DFT results

With r2SCAN, we obtain for interstitial O in TaN [P-6m2] (most stable site, O next to 3 Ta and 6 N) a vibrational energy ħω of O in the fixed host (lowest of three modes) of 50 meV, a vibrational energy ħω of O in the fixed host (middle of three modes) of 114 meV and a vibrational energy ħω of O in the fixed host (highest of three modes) of 114 meV.
With r2SCAN, we obtain for O in an interstitial position in Ta2N [P-31m] (most stable site, O next to 6 Ta and 2 N) a vibrational energy ħω of O in the fixed host (lowest of three modes) of 48 meV, a vibrational energy ħω of O in the fixed host (middle of three modes) of 48 meV and a vibrational energy ħω of O in the fixed host (highest of three modes) of 62 meV.
Calculations on O trapped at a vacancy of Rh in RhSi [Pnma] (O next to 3 Si) with r2SCAN yield a vibrational energy ħω of O in the fixed host (lowest of three modes) of 51 meV, a vibrational energy ħω of O in the fixed host (middle of three modes) of 65 meV and a vibrational energy ħω of O in the fixed host (highest of three modes) of 73 meV.